DFT results

| crystal | space group | case | method | average volume per atom [Å^3/atom] |
|---|---|---|---|---|
| Ga₅Al₃As₈ | No. 160 | R3m order with 12% unlike pairs | HSE06 | 22.8 |